DFT results

Q: What does SevenNet-l3i5 (machine-learned potential) give for TaSbS5 [I4mm]?
A: The lowest q = 0 optical phonon frequency ν_opt (minus sign if imaginary) is -75.61 cm^-1.